1. am-InGaZnO$_4$, O atom (bonded to 1 In, 1 Ga and 1 Zn; 3.46 Å from the defect) at interstitial H (charge -1; as a hydroxyl; nearest metals Zn at 2.4 Å, Ga at 2.6 Å, In at 2.6 Å, In at 2.9 Å and Zn at 3.2 Å): HSE06 on r²SCAN geometries (remark: such values missed their lab check; a learned potential made the glass; it may ionize in a larger cell; metals trap two of the electrons, and in HSE06 such forms are almost never as stable as charge +1; includes a lasting rearrangement of the glass) ¹⁷O quadrupolar coupling constant C_Q 5.82 MHz